Calculated properties

hydroxylated hexagonal La2O3(0001) surface with 10.0 OH/nm², band of the Hf-O stretch of O bonded to Hf and three La (mixed with the skeletal bend at La bonded to eight O; one mode per cell) at the reacting site after the step O-HfCl3* + H2O → O-HfCl2(OH)* + HCl (earlier: HfCl4 binds at O-H and loses Cl as HCl), cell covering 1.2 square nanometres
functional: r2SCAN+rVV10
remark: not checked against measurements; one of several forms of this termination; the product may have lower forms
out-of-plane IR intensity per cell: 57 km/mol

aqueous cleavage of the Ge-Ge bond of GeH3-GeH3 (a cluster model of germanium) by HF with H3O⁺, 3 additional explicit water molecules, 1 M preassociated etchant, direct pathway without adduct formation
functional: PBE0-D3(BJ)/SMD//B3LYP-D4
remark: this method missed its lab check
Gibbs free energy of the reactant complex relative to the separated reactants at 25 °C: 28.1 kJ mol⁻¹
Gibbs energy ΔG of the post-reactive complex relative to the reactants at infinite separation (25 °C): 32.3 kJ mol⁻¹

AlN (000-1) face covered with adsorbed hydrogen, reaction GaCH3(g) + H* → GaH(CH3)* (insertion in a surface bond) at a surface N atom, θ(H) = 3/4, in-plane cell area 1.00 nm²
functional: rev-vdW-DF2//r2SCAN+rVV10
remark: not checked against measurements
energy of adsorption before reaction, with negative values for bound states: -1.08 eV
reaction energy relative to the separated reactants: -1.22 eV

aqueous conversion of [VO(C6H5O7)(OH)(H2O)]⁻ (octahedral, singlet, ligand bound by 1 alcohol O and 2 carboxyl O, protonated at carboxyl O) to [VO2(C6H6O7)(H2O)]⁻ (square pyramidal, singlet, ligand bound by 1 alcohol O and 1 carboxyl O, protonated at carboxyl O ×2), balanced by liquid water; ligand, in any protonation state: citrate
functional: ωB97M-V/SMD//B3LYP-D4 with 12 explicit outer waters and a learned potential's vibrations
remark: not checked against measurements; unsure by about 10 kJ/mol
Gibbs energy change under standard-state conditions at 25 °C: 3.0 kJ mol⁻¹

Sn_Ti defect 5.1 Å beneath the Si/Ti-terminated (210) surface of TiSi, axes b < c < a
functional: RPBE on rescaled rev-vdW-DF2 geometries
remark: the same calculation in rev-vdW-DF2 missed its lab check on pure metals
E_f(Sn_Ti) with μ_Sn from solid α-Sn and μ_Ti from solid Ti: 4.54 eV

HfC (hafnium(IV) carbide) [Fm-3m], osmium diffusion by exchange with a vacancy, substitutional on the C site, paired with V_C
functional: PBEsol on r2SCAN geometries
remark: not checked against measurements; activation energies built on it missed their lab check
barrier to long-range 3D migration: 2.58 eV
E_saddle,max (solute hops) − E_min (solute–vacancy pair): 0.53 eV

gas-phase oxidative addition Rh(hfac)(CO) + CH3CH2I → Rh(C2H5)(hfac)I(CO), hfac: hexafluoroacetylacetonate
functional: transition-state theory with Eckart tunneling on ωB97M-V//ωB97X-D3(BJ)
remark: this method missed its lab check on rates; overstated, as the saddle lies below the reactants; may be far slower at low pressure; backside and radical paths weren't searched
log10(k∞/k_coll) at 100 °C: -1.4
log10(k∞/k_coll) at 200 °C: -2.4
log10(k∞/k_coll) at 300 °C: -3.1
log10(k∞/k_coll) at 400 °C: -3.5

W (wolfram) [Im-3m], unsupported (110) film with a thickness of 1.12 nm, made, thickness: 5 atomic layers, top-side adsorbate: ordered Cl at 7 atoms/nm², temperature: 300 K, transport direction: [001]
functional: PBEsol + non-self-consistent spin-orbit coupling on rescaled r2SCAN geometries
remark: not checked against measurements; the adsorbed atoms are so close that they probably repel and overlap
ballistic conductance per width G/W at -0.2 eV relative to the Fermi level: 11.2 G₀/nm
ballistic conductance per width G/W at -0.1 eV relative to the Fermi level: 11.2 G₀/nm
ballistic conductance per width G/W at +0.1 eV relative to the Fermi level: 11.9 G₀/nm
ballistic conductance per width G/W at +0.2 eV relative to the Fermi level: 12.9 G₀/nm

bare Si(100) in the p(2×2) buckled-dimer reconstruction, N atom (in C6H18N3Ti; bonded to 2 C and Ti, and to Si of the surface) of the adsorbed product of the step Ti(NMe2)4 → Ti(NMe2)3* + NMe2*, 0.85 nm⁻² coverage
functional: r2SCAN on r2SCAN+rVV10 geometries
remark: the product may have lower forms
initial-state Bader charge of N (no core hole): -1.50 e
QTAIM charge of N in the presence of the core hole, including the hole's charge: -1.34 e
adsorbate Bader electron gain in the core-hole state (overstates charge transfer): 0.27

hydroxylated (-111) surface of monoclinic ZrO2 with 4.5 bridging OH groups per nm², surface Zr atom (bonded to 6 O and H, and to C of the adsorbate; 1.3 Å below the adsorbate-free surface's top heavy atom) beside intact adsorbed ZnEt2, 0.75 nm⁻² coverage
functional: HSE06 ΔSCF on r2SCAN+rVV10 geometries
remark: its lab check passed, but had no case like this; its calibration, in a metal, may not carry over; a bond of the surface opens; less sure for a transition metal in a compound
Zr 3d5/2 core ionization energy (relative to the vacuum level of the surface with no adsorbate, calibrated using one experimental peak): 186.34 eV

the reaction Ru(C2H5)Cp(CO)2* → Ru(C2H4)Cp(CO)2* + H* on Ru(0001)
functional: harmonic transition-state theory on r2SCAN+rVV10//rev-vdW-DF2
remark: the same calculation in rev-vdW-DF2 missed its lab check on barriers; a ligand is bound by another atom than usual; an adsorbate's ring lies on the surface, and has nearly left its metal
lg(k_rev/s⁻¹) at 300 °C, site-normalised, unit coverages: -8.1

NH2O⁻ attack on cluster-modeled low-k organosilicate (Si(OSiH3)(OH)2-CH3) in water with Si-C bond rupture, associative attack at 1 molar etchant, with 3 more water molecules included explicitly
functional: ωB97M-V/SMD//B3LYP-D4
remark: this method missed its lab check; B3LYP-D4 and ωB97M-V disagree, so the saddle may be misplaced
free energy of activation ΔG_act (25 °C, max. rise from reactants or any prior minimum): 146.8 kJ mol⁻¹
decadic logarithm of the Eyring–Polanyi rate per bond in s⁻¹ at 25 °C with etchant at 1 mol dm⁻³: -12.9
log_10 of the per-bond second-order Eyring rate constant (M⁻¹ s⁻¹) at 25 °C in the dilute limit: -9.0

Si–H- and NH-bearing β-Si3N4(0001) (6.0 and 6.0 per nm² respectively), recoil ejection of H from the surface, H bonded to 1 surface N atom and 0.37 Å lower than the highest atom, initial velocity along the outward normal, 1.50 nm² supercell, T = 0 K
functional: r2SCAN molecular dynamics
remark: not checked against measurements
recoil energy at the ejection threshold: 5.09 eV
recoil threshold energy normalised by the frozen-atom removal energy: 1.06

Si dangling bond (backed by one Ge, one O and one Si) with added O near the interface of HfO2/SiO2 on Si0.5Ge0.5(001) strained to Si, distance into Si0.5Ge0.5 from interface 1: 0.6 Å (upper (001) face of Si0.5Ge0.5, SiO2 overlayer)
functional: HSE06
remark: one site in one model; the site was built around H, so may be tight; a lower structure may be missing; the passivant also bonds to other atoms; not checked against measurements
passivation reaction energy relative to O2 molecules, with the Fermi level at Si0.5Ge0.5 midgap (negative if exothermic): -4.97 eV
passivation reaction energy (negative if exothermic) from H2O, releasing H2 (Fermi level at mid-gap of Si0.5Ge0.5): -2.35 eV

amorphous Ga-Zn oxide (Ga:Zn = 1:5), O atom (neighbours Ga at 1.79 Å (which has 4 O), Ga at 1.83 Å (4 O), Zn at 2.12 Å (5 O)), defect-free, quenched sample 5, 1 eV broadening, energy scale calibrated to ZnO's measured peak
functional: r2SCAN with a full core hole
remark: such values missed their lab check; a learned potential made the glass
X-ray absorption onset E_onset at the O K edge (0.25 Mb criterion): 532.23 eV
O K-edge XAS intensity-weighted average energy (IWAE, 528–548 eV): 538.93 eV
O K-edge XAS peak position (1st of 3 peaks): 534.5 eV
E_peak (O K-edge XAS, 2nd of 3 peaks): 538.0 eV
hν at O K-edge XAS peak 3 of 3: 546.1 eV

loss of one H atom from adsorbed CH3OH to the Mo(110) surface, leaving CH3O* and H*, at an iodine precoverage of 6.2 atoms per nm², 1.12 nm² of surface per periodic cell
functional: optB88-vdW//rev-vdW-DF2
remark: the same calculation in rev-vdW-DF2 missed its lab check on clean surfaces' barriers; any barrier to entering the layer is left out
apparent activation barrier, referenced to the gas-phase reactant: -0.16 eV

amorphous HfO2 capacitor with Ti3AlC(001) electrodes, C atom (bonded to 6 Ti at 2.08 to 2.13 Å; 3.0 Å from the defect's centre; 2.0 Å into the electrode from the electrode's outer plane) at interstitial O (4.0 Å into the electrode from the electrode's outer plane) in a stack
functional: r²SCAN
remark: one small model of the interface; the stack's own moments are left out
ground-state atoms-in-molecules (AIM) charge on C: -2.28 e

Ir(111), with a quarter layer of O in fcc hollows (2×2), band of the skeletal bend at CH bonded to two C and Ir (mixed with the skeletal bend at Ir bonded to two C and 9 Ir; bend of CH bonded to two C and Ir; the highest in wavenumber of 4 such; 2 modes per cell) at the reacting site after the step RuCp2 → Ru(C5H5)* + C5H5*, 1.0 nm² cell
functional: r2SCAN+rVV10
remark: not checked against measurements; the product may have lower forms
out-of-plane IR intensity per cell: 0.4 km/mol

free-standing single-layer graphene, one impact of a neutral 50 eV Ar atom, 75° off-normal incidence, aimed along a line 1.77 Å from one top-layer C atom and 1.39 Å from another, substrate temperature 0 K, depths relative to the highest substrate atom, negative above it
functional: r2SCAN molecular dynamics
remark: one trajectory, not a mean
E_kin,slab(t = 154 fs): 2.23 eV

HfZrO4 (hafnium zirconate) [P-1], arsenic at the oxygen position, chemically ordered alloy, 2i lattice site, neighbour shell of 1 Hf, 2 Zr and 1 O with mean radius 2.20 Å, chemical potential limit most favourable to the defect (As: 0 eV, O: -4.18 eV, pure elements taken as zero)
functional: r2SCAN with HSE06 band edges
remark: not checked against measurements
formation energy (charge -3, Fermi level at VBM): 18.96 eV

germanium Ge-Ge bond oxidation (aqueous, oxidizer H2SO5, cluster model GeH(OH)2-GeH3), 1 mol dm⁻³ preassociated etchant, 3 further water molecules treated explicitly, oxidation in more than one elementary step
functional: PBE0-D3(BJ)/SMD//B3LYP-D4
remark: this method missed its lab check
Gibbs free energy of the reactant complex relative to the separated reactants at 25 °C: 6.5 kJ mol⁻¹
free energy of the Ge–O bond-forming transition state TS1 relative to the isolated reactants at 25 °C: 35.7 kJ mol⁻¹
relative free energy ΔG of the adduct IM1 at 25 °C (separated reactants taken as zero): 26.4 kJ mol⁻¹
Gibbs free energy of the second transition state (H transfer) relative to the separated reactants at 25 °C: 28.9 kJ mol⁻¹
ΔG of the second intermediate vs. separated reactants (adduct, 25 °C): 23.9 kJ mol⁻¹
Gibbs energy of the third transition state relative to the separated reactants (2 Ge-O bonds form, Ge-Ge breaks and O-O breaks, 25 °C): 77.3 kJ/mol

amorphous In-Ga-Zn-O (In:Ga:Zn = 1:3:2), H atom (neighbours Ga at 1.58 Å (which has 4 O), Zn at 2.08 Å (4 O); nearest O at 2.70 and 2.70 Å) at an O vacancy with one H 3.6 Å away (charge -1; as H on metal; the missing O was bonded to 1 Ga and 3 Zn; the metals nearest to the vacant site are Zn at 1.2 Å, Ga at 1.6 Å, Zn at 2.4 Å, Ga at 3.0 Å and Ga at 3.5 Å)
functional: HSE06 on r2SCAN geometries
remark: such values missed their lab check, which had only other elements; a learned potential made the glass; metals trap two of the electrons, and in HSE06 such forms are almost never as stable as charge +1
quadrupolar coupling C_Q(²H): 0.079 MHz
EFG asymmetry parameter η: 0.10

C on O's site with added H near the interface of amorphous HfO2 on amorphous InGaZnO4, 3.7 Å into the amorphous InGaZnO4 from interface 2
functional: HISS
remark: one site in one model; a metastable level in HSE06; includes a wider rearrangement of the stack; the same calculation in HSE06 missed its lab check
defect level (+4/+3) above EV of a-InGaZnO4: 2.15 eV

diamond (Fd-3m) with Al on 1.56% of the C sites (2.8×10²¹ cm⁻³), periodic array of neutral dopants, at the undoped r2SCAN lattice, no spin-orbit coupling
functional: LAK on r2SCAN geometries
remark: not checked against measurements; its carriers are neither clearly free nor bound
ΔEC on doping (host-core aligned): 0.075 eV
band-unfolding weight of the CBM state: 93 %
Al contribution to the conduction band minimum: 2.2 %
CBM spin splitting (minority − majority): 0.007 eV